{"compound": "a-InGaZnO4 obtained at a quenching rate of 3 K ps⁻¹", "system": "O atom (bonded to 1 In, 1 Ga and 2 Zn; 3.64 Å from the defect) at interstitial H (charge +1; as a hydroxyl; nearest metals Ga at 2.3 Å, In at 2.5 Å, In at 2.8 Å, In at 3.1 Å and Zn at 3.2 Å)", "method": "HSE06 on r2SCAN geometries", "remark": "such values missed their lab check; a learned potential made the glass; the sign means little, as η is near 1", "nuclear quadrupole coupling constant C_Q of ¹⁷O [MHz]": -3.08}